Computed values

rev-vdW-DF2 gives CaKRbH₄ (I4mm) an energy of formation of -0.40 eV per atom.

r2SCAN gives Al₉LaSc₂ (R3̄m) an energy of formation of -0.41 eV per atom.